Simulation summary

According to PET-OMat-S (machine-learned potential), a neutral missing silicon atom (Va_Si) (next to 6 Si, 2 Ti, 2 V and 2 Zr) in ordered Zr₀.₅Ti₀.₅VSi₄ (space group P1) (36-atom cell, from the pure elements) has a formation enthalpy of 0.60 eV.

According to PET-MAD-S 1.6 (machine-learned potential), Rh₇Al₃ intermetallic (space group C2/m) has an atomic volume of 13.6 Å^3/atom.

At the rev-vdW-DF2 level, the (101) surface of ZrW₄Mo₅ intermetallic (space group P4/mmm) (9.3 Å film) shows an electronic DOS in a window of about ±0.2 eV centered on the Fermi energy of 0.900 states/eV per atom.

At the LDA level, C1 F1 Sr1 (space group C2/m) shows a lowest q = 0 optical phonon frequency ν_opt (minus sign if imaginary) of 84.03 1/cm.

According to HSE06, the (110) surface of CdTe (space group Pbca) (9.0 Å film) has a mean nearest-neighbour (NN) spacing of 2.781 angstrom, a film thickness (nucleus to nucleus) of 7.559 angstrom and a min. internuclear distance of 2.720 angstrom.

According to r2SCAN, Ca4Mg6Zn3In (space group P1) has a mean separation ⟨d⟩ between indium and its 10 closest neighbors of 3.121 angstrom.

At the PBEsol level, a slab cut parallel to the (110) plane of CaHg intermetallic (about 10 Å thick, with Zn for the outermost Hg) shows a mean nearest-neighbour (NN) spacing of 3.080 angstrom, a geometric thickness (center to center of the outermost atoms) of 7.947 angstrom and a shortest interatomic distance between a substituted site and the remainder of the film of 3.050 angstrom.

According to HSE12s, the (110) surface of Cd2HgTe3 (space group Cmc21) (13.8 Å film) has a conduction band minimum below the vacuum level of 3.96 eV.

According to r²SCAN+SOC, gold replacing platinum (Au_Pt) in BaPt₂Zn₄ intermetallic (space group P4₂/mnm) (1 in 8) has an electronic DOS in a window of about ±0.4 eV centered on the Fermi energy of 0.293 states/eV per atom.

At the HISS level, the (110) surface of Rb₂NaCrF₆ (rubidium sodium chromium fluoride) (space group Fm3̄m) (5.9 Å film) shows a net magnetic moment μ of 0.30 μ_B/atom.

According to RS-DDH, antimony replacing silicon (Sb_Si) in Ge1 O8 Si2 Zn2 (space group C2/m) (10% Sb) (remark: doubtful) has a computed maximum bandgap in the neighbourhood of the Fermi energy of 2.605 eV.

According to vdW-DF2, carbon replacing nitrogen (C_N) (site 1 of 4) in Al2 As1 In1 N2 (space group Cm) (1 in 12) (remark: doubtful: it includes the strain energy of another functional's geometry) has a substitutional energy of 1.90 eV.